Computed values

We ran DFT (r2SCAN) on AgGaSeTe (Cc) (remark: without LO-TO splitting) and found that its top optical phonon is 229 cm⁻¹.

We ran DFT (r2SCAN) on BiBr₆K₂Li (R3) (remark: without LO-TO splitting) and found that its top optical phonon is 189 cm⁻¹.